First-principles data

At the r²SCAN+D3(BJ) level, Zr₂TaTe₆ in C2/m shows a mean interatomic distance between zirconium and its 6 nearest neighbouring atoms of 2.889 Å.